We ran ωB97X-D3(BJ) on the homogeneous gas-phase silylation step ZrCl4 + SiHCl3 → Zr(SiCl3)Cl3 + HCl (remark: an atom bridges the metal and another atom in the product) and found that its Zr-Si bond length in the first product (bond formed by the reaction) is 2.64 Å, its Mayer bond order between the newly bonded Zr and Si atoms in the first product is 0.79 and its Hirshfeld charge of Zr in the first product is 0.50 e.